First-principles data

According to DFT-PBEsol, PSe$_{3}$Sn$_{4}$(100) (No. 139) (8.7 Å thick film) has a work function φ of 4.33 eV.
At the DFT-PBEsol level, a neutral Cl vacancy (4-fold site) in a sheet of LiZnCl3 (40-atom cell) (remark: doubtful) shows a VBM depth below vacuum of 4.85 eV.